Simulation summary

NaErS2 [R-3m] | DFT (r2SCAN) | ⟨q_Bader⟩(Na) 0.87 e | ⟨q_Bader⟩(Er) 1.97 e | ⟨q_Bader⟩(S) -1.42 e
Al2TeO6 [P321] | r²SCAN + spin-orbit coupling | SOC-induced valence-band spin splitting 0.00 meV | spin-orbit-induced spin splitting in the conduction band 0.00 meV
CaF2 (calcium fluoride) [Fm-3m] | DFT (r2SCAN) | minimum Ca–F interatomic distance 2.36 Å
Ge3Ir2Te3 [R-3] | DFT (r2SCAN) | minimum Ge–Ir interatomic distance 2.42 Å | minimum Ir–Te interatomic distance 2.64 Å